Calculated properties

When Sr₂Pb₃O₈ (space group C2/m) is calculated with r2SCAN meta-GGA, the elastic constant C46 is -0.6 GPa.
When HfTi₂B₄ (space group Immm) is calculated with r2SCAN meta-GGA, the elastic constant C11 is 585 GPa, the elastic constant C12 is 101 GPa, the elastic constant C13 is 54.6 GPa, the elastic constant C22 is 445 GPa, the elastic constant C23 is 113 GPa and the elastic constant C33 is 514 GPa.